First-principles data

## wurtzite GaN in P63mc, Ti on Ga's site, charge 0, spin 1/2, about Cs symmetry, nucleus: Ga with 4 N at 1.93 to 1.95 Å, 3.23 Å from the atom with the most spin, mean of 2 alike
HSE06 hybrid DFT results
remark: the isotropic part lacks core polarization
⁶⁹Ga isotropic hyperfine coupling: 60.6 MHz
anisotropic part (A∥ − a_iso)/2 of the ⁶⁹Ga hyperfine interaction: 2.30 MHz

## monoclinic Ga₂O₃, Mg_Ga-V_O complex, charge 0, spin 1/2, on the O site with 3 Ga at a mean 1.91 Å and the Ga site with 6 O at a mean 2.00 Å, about C1 symmetry, nucleus: Ga with 3 O at 1.84 to 1.87 Å, with the most spin
r²SCAN on HSE06 geometries results
remark: this charge is never the stable one; the isotropic part lacks core polarization; in a test radical the isotropic part was over 25% off the all-electron value
⁶⁹Ga isotropic hyperfine coupling: 2401 MHz
anisotropic part (A∥ − a_iso)/2 of the ⁶⁹Ga hyperfine interaction: 77.3 MHz